First-principles data

compound	case	method	remark	result
amorphous In-Ga-Zn-O (In:Ga:Zn = 3:1:1)	O atom (bonded to 1 In, 1 Ga and 2 Zn; 3.08 Å from the defect) at interstitial H (charge -1; as a hydroxyl; nearest metals Zn at 2.3 Å, Zn at 2.5 Å, In at 2.5 Å, In at 2.8 Å and Ga at 3.0 Å)	LAK on r²SCAN geometries	such values missed their lab check; a learned potential made the glass; metals trap two of the electrons, and in HSE06 such forms are almost never as stable as charge +1; includes a lasting rearrangement of the glass	nuclear quadrupole coupling constant C_Q of ¹⁷O -1.58 MHz
InGaZnO4 in a low-density amorphous state at 5.24 g/cm³	O atom (bonded to 3 In; to 4 In without the defect; 3.73 Å from the defect) at interstitial H (charge -1; as a hydroxyl; nearest metals Zn at 2.4 Å, Zn at 2.4 Å, Ga at 2.6 Å, In at 2.9 Å and In at 3.5 Å)	HSE06 on r²SCAN geometries	such values missed their lab check; a learned potential made the glass; it may ionize in a larger cell; metals trap two of the electrons, and in HSE06 such forms are almost never as stable as charge +1	nuclear quadrupole coupling constant C_Q of ¹⁷O 5.13 MHz
a-Ga-Zn-O (cation ratio Ga:Zn = 5:1)	O atom (bonded to 3 Ga; 3.57 Å from the defect) at an O vacancy holding one H (charge -1; as H on metal; the missing O was bonded to 2 Ga and 1 Zn; nearest metals Ga at 1.2 Å, Ga at 1.8 Å, Zn at 2.5 Å, Ga at 3.3 Å and Ga at 3.3 Å)	DFT (r2SCAN)	such values missed their lab check; a learned potential made the glass; metals trap two of the electrons, and in HSE06 such forms are almost never as stable as charge +1	nuclear quadrupole coupling constant C_Q of ¹⁷O 5.25 MHz; asymmetry parameter of the nuclear quadrupole interaction 0.32
amorphous In-Ga-Zn-O (In:Ga:Zn = 10:1:1)	O atom (bonded to 3 In and 1 Zn; 3.56 Å from the defect) (the lower in coupling of 2 such) at an O vacancy (charge +2; the missing O was bonded to 3 In; nearest metals In at 2.4 Å, In at 2.6 Å, In at 2.9 Å, In at 2.9 Å and Zn at 3.2 Å)	DFT (r2SCAN)	such values missed their lab check; a learned potential made the glass	nuclear quadrupole coupling constant C_Q of ¹⁷O -1.65 MHz; asymmetry parameter of the nuclear quadrupole interaction 0.73
amorphous Ga2O3	O atom (bonded to 3 Ga; 3.53 Å from the defect) at an O vacancy (charge 0; the missing O was bonded to 3 Ga; nearest metals Ga at 1.6 Å, Ga at 1.6 Å, Ga at 3.0 Å, Ga at 3.1 Å and Ga at 3.8 Å)	DFT (r2SCAN)	such values missed their lab check; a learned potential made the glass	nuclear quadrupole coupling constant C_Q of ¹⁷O 6.18 MHz; asymmetry parameter of the nuclear quadrupole interaction 0.34
amorphous In-Ga-Zn oxide (In:Ga:Zn = 2:1:1)	O atom (bonded to 2 In, 1 Ga and 1 Zn; 3.98 Å from the defect) at interstitial H (charge -1; as a hydroxyl; nearest metals In at 2.5 Å, Zn at 2.6 Å, Ga at 2.6 Å, In at 2.6 Å and In at 3.0 Å)	LAK on r²SCAN geometries	such values missed their lab check; a learned potential made the glass; it may ionize in a larger cell; metals trap two of the electrons, and in HSE06 such forms are almost never as stable as charge +1; includes a lasting rearrangement of the glass; the sign means little, as η is near 1	nuclear quadrupole coupling constant C_Q of ¹⁷O -1.66 MHz
amorphous Ga-Zn oxide (Ga:Zn = 1:2)	O atom (bonded to 1 Ga and 2 Zn; to 1 Ga and 3 Zn without the defect; 3.16 Å from the defect) at interstitial H (charge -1; as a hydroxyl; nearest metals Ga at 2.3 Å, Zn at 2.3 Å, Zn at 2.4 Å, Zn at 2.6 Å and Zn at 2.7 Å)	HSE06 on r²SCAN geometries	such values missed their lab check; a learned potential made the glass; metals trap two of the electrons, and in HSE06 such forms are almost never as stable as charge +1; includes a lasting rearrangement of the glass	nuclear quadrupole coupling constant C_Q of ¹⁷O 5.54 MHz
In2O3 in the amorphous state	O atom (bonded to 4 In; 2.28 Å from the defect) at interstitial H (charge +1; as a hydroxyl; nearest metals In at 2.5 Å, In at 2.5 Å, In at 2.6 Å, In at 2.7 Å and In at 2.8 Å)	LAK on r²SCAN geometries	such values missed their lab check; a learned potential made the glass	nuclear quadrupole coupling constant C_Q of ¹⁷O -2.56 MHz
amorphous In-Ga-Zn-O (In:Ga:Zn = 2:1:2)	O atom (bonded to 3 In and 1 Zn; 2.80 Å from the defect) at interstitial H (charge -1; as a hydroxyl; nearest metals Zn at 2.6 Å, In at 2.7 Å, In at 2.7 Å, In at 2.8 Å and Zn at 3.0 Å)	HSE06 on r²SCAN geometries	such values missed their lab check; a learned potential made the glass; metals trap two of the electrons, and in HSE06 such forms are almost never as stable as charge +1; includes a lasting rearrangement of the glass	nuclear quadrupole coupling constant C_Q of ¹⁷O 2.87 MHz
amorphous In-Ga-Zn-O (In:Ga:Zn = 3:2:1)	O atom (bonded to 3 In and 1 Zn; 3.50 Å from the defect) at interstitial H (charge -1; as a hydroxyl; nearest metals Zn at 2.3 Å, Ga at 2.5 Å, In at 2.7 Å, In at 2.7 Å and In at 2.7 Å)	DFT (r2SCAN)	such values missed their lab check; a learned potential made the glass; it may ionize in a larger cell; metals trap two of the electrons, and in HSE06 such forms are almost never as stable as charge +1; includes a lasting rearrangement of the glass	nuclear quadrupole coupling constant C_Q of ¹⁷O -1.11 MHz; asymmetry parameter of the nuclear quadrupole interaction 0.69
a-In-Ga-O (cation ratio In:Ga = 3:1)	O atom (bonded to 3 In and 1 Ga at 1.87 to 2.56 Å), pristine structure from quench run 2	LAK on r²SCAN geometries	such values missed their lab check; a learned potential made the glass	nuclear quadrupole coupling constant C_Q of ¹⁷O 2.98 MHz
amorphous In-Ga-Zn oxide (In:Ga:Zn = 5:1:6)	O atom (bonded to 2 In and 2 Zn; 2.67 Å from the defect) at interstitial H (charge -1; as H on metal; nearest metals Zn at 1.7 Å, In at 2.0 Å, In at 2.8 Å, In at 3.0 Å and Zn at 3.1 Å)	HSE06 on r²SCAN geometries	such values missed their lab check; a learned potential made the glass; usually not the lowest form at this charge; the sign means little, as η is near 1	nuclear quadrupole coupling constant C_Q of ¹⁷O 2.26 MHz
a-In-Zn-O (cation ratio In:Zn = 2:1)	O atom (bonded to 3 In and 1 Zn; to 2 In and 1 Zn without the defect; 3.57 Å from the defect) at interstitial H (charge -1; as a hydroxyl; nearest metals In at 2.6 Å, Zn at 2.7 Å, In at 2.7 Å, In at 2.7 Å and Zn at 2.8 Å)	HSE06 on r²SCAN geometries	such values missed their lab check; a learned potential made the glass; it may ionize in a larger cell; metals trap two of the electrons, and in HSE06 such forms are almost never as stable as charge +1	nuclear quadrupole coupling constant C_Q of ¹⁷O -2.24 MHz
amorphous In-Ga-Zn-O (In:Ga:Zn = 1:1:4)	O atom (bonded to 1 In and 3 Zn at 1.99 to 2.15 Å), pristine structure from quench run 1	r²SCAN with semicore states	such values missed their lab check; a learned potential made the glass; the sign means little, as η is near 1	nuclear quadrupole coupling constant C_Q of ¹⁷O -1.80 MHz
a-In-Zn-O (cation ratio In:Zn = 1:5)	O atom (bonded to 1 In and 3 Zn; 3.25 Å from the defect) at interstitial H (charge -1; as a hydroxyl; nearest metals In at 2.3 Å, Zn at 2.4 Å, Zn at 2.5 Å, Zn at 2.5 Å and Zn at 2.6 Å)	DFT (r2SCAN)	such values missed their lab check; a learned potential made the glass; metals trap two of the electrons, and in HSE06 such forms are almost never as stable as charge +1	nuclear quadrupole coupling constant C_Q of ¹⁷O 2.37 MHz; asymmetry parameter of the nuclear quadrupole interaction 0.85
amorphous In-Ga-Zn-O (In:Ga:Zn = 5:1:3)	O atom (bonded to 3 In and 1 Zn at 1.99 to 2.25 Å), pristine structure from quench run 4	DFT (r2SCAN)	such values missed their lab check; a learned potential made the glass	nuclear quadrupole coupling constant C_Q of ¹⁷O -1.67 MHz; asymmetry parameter of the nuclear quadrupole interaction 0.88
a-In-Ga-O (cation ratio In:Ga = 1:5)	O atom (bonded to 1 In and 2 Ga; 3.11 Å from the defect) at an O vacancy holding one H (charge +1; as H on metal; the missing O was bonded to 1 In and 2 Ga; nearest metals Ga at 1.8 Å, In at 2.2 Å, Ga at 2.3 Å, Ga at 3.4 Å and Ga at 3.7 Å)	DFT (r2SCAN)	such values missed their lab check; a learned potential made the glass	nuclear quadrupole coupling constant C_Q of ¹⁷O 4.69 MHz; asymmetry parameter of the nuclear quadrupole interaction 0.79
amorphous In-Ga oxide (In:Ga = 1:1)	O atom (neighbours Ga at 1.86 Å (which has 4 O), Ga at 1.91 Å (5 O), In at 2.14 Å (5 O); 2.58 Å from the defect) at interstitial H (charge -1; as H on metal; nearest metals In at 1.8 Å, Ga at 2.1 Å, In at 2.3 Å, Ga at 3.3 Å and In at 3.4 Å)	HSE06 on r²SCAN geometries	such values missed their lab check; a learned potential made the glass; usually not the lowest form at this charge	nuclear quadrupole coupling constant C_Q of ¹⁷O -3.89 MHz; asymmetry parameter of the nuclear quadrupole interaction 0.61
amorphous In-Ga-Zn-O (In:Ga:Zn = 4:1:1)	O atom (bonded to 2 In and 1 Ga; 3.51 Å from the defect) at an O vacancy holding two H (charge +2; as one H on metal and a hydroxyl; the missing O was bonded to 2 In, 1 Ga and 1 Zn; nearest metals In at 1.6 Å, Ga at 2.4 Å, In at 2.5 Å, Zn at 2.8 Å and In at 3.7 Å)	LAK on r²SCAN geometries	such values missed their lab check; a learned potential made the glass	nuclear quadrupole coupling constant C_Q of ¹⁷O 4.60 MHz
amorphous In-Ga-Zn oxide (In:Ga:Zn = 2:2:1)	O atom (bonded to 2 In, 1 Ga and 1 Zn; 2.66 Å from the defect) at interstitial H (charge -1; as a hydroxyl; nearest metals Ga at 2.3 Å, Ga at 2.8 Å, In at 2.9 Å, Zn at 2.9 Å and In at 3.3 Å)	DFT (r2SCAN)	such values missed their lab check; a learned potential made the glass; metals trap two of the electrons, and in HSE06 such forms are almost never as stable as charge +1; includes a lasting rearrangement of the glass	nuclear quadrupole coupling constant C_Q of ¹⁷O 3.14 MHz; asymmetry parameter of the nuclear quadrupole interaction 0.71
amorphous In-Ga-Zn-O (In:Ga:Zn = 2:3:1)	O atom (bonded to 2 Ga and 1 Zn at 1.84 to 1.94 Å), pristine structure from quench run 1	r²SCAN with semicore states	such values missed their lab check; a learned potential made the glass	nuclear quadrupole coupling constant C_Q of ¹⁷O 4.71 MHz
amorphous In-Ga-Zn-O (In:Ga:Zn = 4:2:3)	O atom (bonded to 1 In, 2 Ga and 1 Zn; 3.00 Å from the defect) at an O vacancy (charge +2; the missing O was bonded to 1 In, 1 Ga and 1 Zn; nearest metals Zn at 2.0 Å, Ga at 2.5 Å, In at 2.5 Å, Zn at 3.2 Å and Ga at 3.6 Å)	LAK on r²SCAN geometries	such values missed their lab check; a learned potential made the glass	nuclear quadrupole coupling constant C_Q of ¹⁷O -3.03 MHz
amorphous In-Ga-Zn-O (In:Ga:Zn = 1:1:2)	O atom (bonded to 1 In, 1 Ga and 1 Zn; 2.84 Å from the defect) at interstitial H (charge -1; as a hydroxyl; nearest metals Ga at 2.5 Å, Zn at 2.8 Å, In at 2.9 Å, Ga at 3.0 Å and Zn at 3.3 Å)	LAK on r²SCAN geometries	such values missed their lab check; a learned potential made the glass; metals trap two of the electrons, and in HSE06 such forms are almost never as stable as charge +1; includes a lasting rearrangement of the glass	nuclear quadrupole coupling constant C_Q of ¹⁷O 3.94 MHz
amorphous In-Ga-Zn oxide (In:Ga:Zn = 1:2:1)	O atom (bonded to 1 In and 2 Ga at 1.84 to 2.19 Å), defect-free, quenched sample 3	HSE06 on r²SCAN geometries	such values missed their lab check; a learned potential made the glass	nuclear quadrupole coupling constant C_Q of ¹⁷O 5.71 MHz